First-principles data

AlV4S8 (space group F-43m) was studied in r2SCAN, where its site-resolved magnetic moment (V) equals 1.15 μB. Within r2SCAN+rVV10, the potassium actinium neptunium sulfide K$_4$Ac$_3$NpS$_8$ (space group R-3m, no. 166) is found to have a site-resolved magnetic moment (Np) of 3.69 μB. the tin tungsten fluoride Sn$_2$WF$_8$ (space group C2/m, no. 12) was studied in r2SCAN+U+rVV10, where its site-resolved magnetic moment (W) equals 0.93 μB. Within r2SCAN, the Fe-Co-Pt compound Fe$_2$Co$_3$Pt$_2$ (space group C2/m, no. 12) is found to have a site-resolved magnetic moment (Fe) of 3.13 μB and a site-resolved magnetic moment (Pt) of 0.34 μB. Within r2SCAN+U, RbPuTiBr6 (space group C2/c) is found to have a site-resolved magnetic moment (Pu) of 4.85 μB and a site-resolved magnetic moment (Ti) of 1.63 μB. the manganese cobalt boride MnCoB$_2$ (space group Amm2, no. 38) was studied in r2SCAN, where its site-resolved magnetic moment (Mn) equals 2.56 μB and its site-resolved magnetic moment (Co) equals 1.06 μB. C$_{10}$H$_8$Cl$_2$CuN$_2$ (space group C2/c, no. 15) was studied in r2SCAN+rVV10, where its site-resolved magnetic moment (N) equals 0.06 μB, its site-resolved magnetic moment (Cu) equals 0.62 μB and its site-resolved magnetic moment (Cl) equals 0.08 μB. Within r2SCAN+rVV10, the calcium plutonium bromide CaPu$_2$Br$_6$ (space group C2/m, no. 12) is found to have a site-resolved magnetic moment (Pu) of 5.48 μB. Within r2SCAN+rVV10, the rubidium cadmium uranium sulfide Rb$_2$CdU$_3$S$_8$ (space group R3m, no. 160) is found to have a site-resolved magnetic moment (U) of 1.92 μB. the Ca-Ni-Cu compound CaNi$_3$Cu$_2$ (space group P6/mmm, no. 191) was studied in r2SCAN, where its site-resolved magnetic moment (Ni) equals 0.23 μB. the copper manganese oxide CuMn$_3$O$_8$ (space group R-3m, no. 166) was studied in r2SCAN+U+rVV10, where its site-resolved magnetic moment (Cu) equals -0.54 μB and its site-resolved magnetic moment (Mn) equals 2.67 μB. Within r2SCAN, Sr3La2PuN6 (space group C2/m) is found to have a site-resolved magnetic moment (Pu) of 2.45 μB. Within r2SCAN+rVV10, the manganese titanium sulfide MnTi$_4$S$_8$ (space group P-3m1, no. 164) is found to have a site-resolved magnetic moment (Mn) of 3.99 μB. TaNi2Au (space group I-4m2) was studied in r2SCAN, where its site-resolved magnetic moment (Ta) equals 0.10 μB. Within r2SCAN+U, RaSrCrAmO$_6$ (space group C2/c, no. 15) is found to have a site-resolved magnetic moment (Cr) of -2.46 μB and a site-resolved magnetic moment (Am) of 3.84 μB. Within r2SCAN, the lead ytterbium aluminum fluoride PbYb$_2$AlF$_9$ (space group P-1, no. 2) is found to have a site-resolved magnetic moment (Pb) of -0.04 μB. Within r2SCAN, AcPtPuO6 (space group P-31c) is found to have a site-resolved magnetic moment (Pu) of 2.86 μB and a site-resolved magnetic moment (O) of -0.05 μB. Within r2SCAN+U, the europium bismuth iron oxide Eu$_2$BiFeO$_7$ (space group Imma, no. 74) is found to have a site-resolved magnetic moment (Fe) of 3.94 μB. the thallium silver neptunium bromide TlAgNpBr$_6$ (space group P-31c, no. 163) was studied in r2SCAN+rVV10, where its site-resolved magnetic moment (Np) equals 2.99 μB. Within r2SCAN, NiSbS (space group Pmn21) is found to have a site-resolved magnetic moment (Ni) of 0.43 μB and a site-resolved magnetic moment (S) of 0.07 μB. Within r2SCAN+U, the strontium lanthanum iron oxide Sr$_7$LaFe$_8$O$_{24}$ (space group Pm-3m, no. 221) is found to have a site-resolved magnetic moment (Fe) of 3.56 μB. CaCe2PuN4 (space group Imma) was studied in r2SCAN, where its site-resolved magnetic moment (Pu) equals 4.25 μB. the Nb-Co-Ni compound NbCo$_4$Ni (space group F-43m, no. 216) was studied in r2SCAN, where its site-resolved magnetic moment (Nb) equals -0.52 μB, its site-resolved magnetic moment (Co) equals 1.79 μB and its site-resolved magnetic moment (Ni) equals 0.25 μB. CeB$_2$O$_4$F (space group Pbca, no. 61) was studied in r2SCAN+U, where its site-resolved magnetic moment (Ce) equals 0.95 μB. Within r2SCAN+U+rVV10, Na2MnInCl6 (space group R3) is found to have a site-resolved magnetic moment (Mn) of 4.43 μB and a site-resolved magnetic moment (In) of -0.29 μB. rock-salt RhH was studied in r2SCAN, where its site-resolved magnetic moment (Rh) equals 0.63 μB. Within r2SCAN, the W-Fe-Pt compound WFe$_2$Pt (space group I-4m2, no. 119) is found to have a site-resolved magnetic moment (W) of -0.63 μB and a site-resolved magnetic moment (Pt) of -0.04 μB. the barium copper tin fluoride Ba$_2$CuSn$_2$F$_{14}$ (space group C2/c, no. 15) was studied in r2SCAN+U, where its site-resolved magnetic moment (Cu) equals 0.77 μB. Within r2SCAN, the cobalt silicide Co$_5$Si$_3$ (space group P6$_3$/mcm, no. 193) is found to have a site-resolved magnetic moment (Si) of -0.03 μB. Within r2SCAN, the yttrium palladium telluride Y$_4$PdTe (space group Pnma, no. 62) is found to have a site-resolved magnetic moment (Pd) of 0.08 μB. Cs4FeSe4 (space group P42/nmc) was studied in r2SCAN+rVV10, where its site-resolved magnetic moment (Fe) equals 3.19 μB and its site-resolved magnetic moment (Se) equals 0.05 μB. the potassium sodium europium chloride K$_2$NaEuCl$_6$ (space group R-3m, no. 166) was studied in r2SCAN+rVV10, where its site-resolved magnetic moment (Eu) equals 6.10 μB and its site-resolved magnetic moment (Cl) equals -0.03 μB.